{"compound": "Si3As4", "space_group": "P31c", "method": "PBEsol+D3", "calculated direct gap Eg,dir [eV]": 0.264}
{"compound": "WTiC", "space_group": "Pna2₁, No. 33", "system": "+1.5% isotropic strain within the (001) plane", "method": "GGA-PBEsol", "mean density of states in a window of roughly ±0.4 eV centred on EF [states/eV per atom]": 0.458}